Computed values

Ti<sub>5</sub>Ru<sub>4</sub>Ag [No. 123] by r2SCAN meta-GGA => real part of the relative permittivity at 633 nm 16, imaginary relative permittivity (2nk) at 633 nm 29
Mg6AuIn2 [P-62m] by r2SCAN meta-GGA => real part of the relative permittivity at 633 nm -24, imaginary relative permittivity (2nk) at 633 nm 26
CaNi6B4 [P-3m1] by r2SCAN meta-GGA => real part of the relative permittivity at 633 nm -0.60, imaginary relative permittivity (2nk) at 633 nm 13
LiMg<sub>3</sub>Zn [No. 63] by r2SCAN meta-GGA => real part of the relative permittivity at 633 nm -27, imaginary relative permittivity (2nk) at 633 nm 35
La<sub>2</sub>CoRu<sub>2</sub> [No. 71] by r2SCAN meta-GGA => real part of the relative permittivity at 633 nm 2.9, imaginary relative permittivity (2nk) at 633 nm 26
LaMgIn<sub>5</sub> [No. 123] by r2SCAN meta-GGA => real part of the relative permittivity at 633 nm -17, imaginary relative permittivity (2nk) at 633 nm 17
BaCa<sub>2</sub>PdO<sub>5</sub> [No. 71] by r2SCAN meta-GGA => real part of the relative permittivity at 633 nm 4.4, imaginary relative permittivity (2nk) at 633 nm 1.3
HfGaGe [Cmcm] by r2SCAN meta-GGA => real part of the relative permittivity at 633 nm 9.4, imaginary relative permittivity (2nk) at 633 nm 20
Ta<sub>6</sub>Cr<sub>7</sub> [No. 166] by r2SCAN meta-GGA => real part of the relative permittivity at 633 nm 8.5, imaginary relative permittivity (2nk) at 633 nm 41
TaV<sub>2</sub>Mo<sub>8</sub> [No. 12] by r2SCAN meta-GGA => real part of the relative permittivity at 633 nm -1.7, imaginary relative permittivity (2nk) at 633 nm 28
La<sub>8</sub>MgAl<sub>2</sub> [No. 71] by r2SCAN meta-GGA => real part of the relative permittivity at 633 nm -12, imaginary relative permittivity (2nk) at 633 nm 25
Hf<sub>3</sub>Pt<sub>5</sub> [No. 123] by r2SCAN meta-GGA => real part of the relative permittivity at 633 nm 7.6, imaginary relative permittivity (2nk) at 633 nm 8.8
PdAu<sub>3</sub>Al [No. 12] by r2SCAN meta-GGA => real part of the relative permittivity at 633 nm -11, imaginary relative permittivity (2nk) at 633 nm 12
Y2Pd2Ga3 [C2/m] by r2SCAN meta-GGA => real part of the relative permittivity at 633 nm -6.5, imaginary relative permittivity (2nk) at 633 nm 16
CaIr<sub>2</sub>Al<sub>5</sub> [No. 71] by r2SCAN meta-GGA => real part of the relative permittivity at 633 nm -5.6, imaginary relative permittivity (2nk) at 633 nm 13
Mg2InGe [P21/m] by r2SCAN meta-GGA => real part of the relative permittivity at 633 nm 2.5, imaginary relative permittivity (2nk) at 633 nm 38